Computed values

- Hf2PbSrS2O4 (#8): PBEsol hole mass (harmonic mean over directions) 0.840 m_e, shear modulus (Hill average) 65.57 GPa, Young's modulus (Hill average) 151.8 GPa, highest zone-centre vibration of the computed cell 731.3 cm⁻¹, Poisson's ratio (Hill average) 0.158, longitudinal speed of sound in a polycrystal 4.586 km/s